1. amorphous 5:1:6 indium-gallium-zinc oxide, Zn atom (with a share of the trapped electrons; neighbours O at 1.91, 2.00 and 2.04 Å; nearest metal In at 2.65 Å; 2.9 Å from the defect) at interstitial H (charge -1; as a hydroxyl; nearest metals Zn at 2.5 Å, In at 2.6 Å, In at 2.6 Å, Ga at 2.7 Å and Zn at 2.9 Å): LAK ΔSCF on r²SCAN geometries (remark: not checked against measurements; a learned potential made the glass; it may ionize in a larger cell; metals trap two of the electrons, and in HSE06 such forms are almost never as stable as charge +1; without the cell's charged background, about 0.2 eV higher per unit of positive charge) zinc 2p core-level binding energy minus its mean value in the film without defects -0.64 eV
2. amorphous InGaZnO4 with a low mass density of 5.53 g cm⁻³, In atom (with a share of the trapped electrons; neighbours O at 2.04, 2.10, 2.29 and 2.37 Å; nearest metal Ga at 2.59 Å; 1.54 Å from the defect) at an O vacancy (charge 0; the missing O was bonded to 3 In and 1 Ga; nearest metals In at 1.5 Å, Ga at 1.8 Å, In at 2.6 Å, In at 2.7 Å and Ga at 3.2 Å): r²SCAN ΔSCF (remark: not checked against measurements; a learned potential made the glass; includes a lasting rearrangement of the glass) indium 3d core-level binding energy minus its mean value in the film without defects 0.04 eV